First-principles data

With SOGGA11-X, we obtain for monoclinic MgV2S6 (magnesium vanadium sulfide) (C2/m) (biaxially strained by -1.5% in the (001) plane) a theoretical band gap of 3.22 eV.
Calculations on tetragonal Mn6FeCoNi4 intermetallic (I4/mmm) with PBEsol+DMFT yield a largest lasting moment of a d shell in the paramagnet of 3.514 μB and a largest instantaneous moment of a d shell of 3.673 μB.